Simulation summary

HoMgGa (P-62m); r²SCAN; heat of formation -0.57 eV atom⁻¹
Li2Cu2GeO5 (C2); r²SCAN; heat of formation -1.43 eV atom⁻¹
HoLuS3 (R32); r²SCAN; heat of formation -2.35 eV atom⁻¹
Y2Pt2GeI (R-3m), without spin polarization; HSE06+D3; heat of formation -1.10 eV atom⁻¹
AgTe (Cmcm); GGA-PBE; heat of formation 0.02 eV atom⁻¹
MgPtO2(OH)2 (Pm); HSE06+D3; heat of formation -1.34 eV atom⁻¹
Hf2Ta2O9 (P1); HSE; heat of formation -3.23 eV atom⁻¹
LiAuF4 (C2/c); HSE; heat of formation -1.80 eV atom⁻¹
Ca2Pd3Ga (R-3m); r²SCAN; heat of formation -0.81 eV atom⁻¹
NiIrBe (I4mm); r²SCAN; heat of formation -0.26 eV atom⁻¹
ZrW15 (Pm-3m), without spin polarization; GGA-PBE; heat of formation 0.00 eV atom⁻¹
Rb2NaGaAs2 (Ibam); HSEsol; heat of formation -0.57 eV atom⁻¹